DFT results

DD-RSH-CAM gives orthorhombic Cs$_2$SnF$_4$ in No. 42 a computed band gap energy E$_g$ from DD-RSH-CAM of 6.51 eV. DD-RSH-CAM predicts that tetragonal LuBiO$_4$ in No. 125 has a computed band gap energy E$_g$ from DD-RSH-CAM of 3.24 eV.